Computed values

GaMg₂AgSe₄ [I4̄2m] by HSEsol → formation enthalpy -0.98 eV atom⁻¹
NaSr4Ni6Cd [P-3m1] by r²SCAN+rVV10 → formation enthalpy -0.01 eV atom⁻¹
Nb₃Ga₄Na₃N₁₀ [P3m1] by r2SCAN meta-GGA → formation enthalpy -0.82 eV atom⁻¹
Mo₉Hf₇Si₈ [Pm] by r2SCAN meta-GGA → formation enthalpy -0.66 eV atom⁻¹
AlMg₁₅K₁₆Te₁₆SCl₁₅ [P1], ISPIN = 1 by r²SCAN+rVV10 → formation enthalpy -1.61 eV atom⁻¹
Na2GaIO6 [P21/c] by r2SCAN meta-GGA → formation enthalpy -1.31 eV atom⁻¹
PbTeO₃ [P4₁] by r2SCAN meta-GGA → formation enthalpy -1.22 eV atom⁻¹
Ir₂LiSi₂ [I4/mmm] by r2SCAN meta-GGA → formation enthalpy -0.70 eV atom⁻¹
VAc₃O₇ [P6₃] by r2SCAN meta-GGA → formation enthalpy -3.42 eV atom⁻¹
SnSr₃S₄ [I4̄3m] by r2SCAN meta-GGA → formation enthalpy -1.93 eV atom⁻¹
CuK₃S₂ [R3̄c] by r²SCAN+rVV10 → formation enthalpy -1.08 eV atom⁻¹
BiZr3N2 [P63/mmc] by r2SCAN meta-GGA → formation enthalpy -1.30 eV atom⁻¹
VCrS₃ [P2₁/m] by r2SCAN meta-GGA → formation enthalpy -1.13 eV atom⁻¹
NiSn [P63/mmc] by r2SCAN meta-GGA → formation enthalpy -0.21 eV atom⁻¹; vs experiment: NiSn (phase not stated): formation enthalpy = -62.7 kJ/mol (298 K)
U₅Si₄ [P6/mmm] by r2SCAN meta-GGA → formation enthalpy -0.31 eV atom⁻¹
Mn₃O₁₀Se₃ [C2/m] by r2SCAN meta-GGA → formation enthalpy -1.39 eV atom⁻¹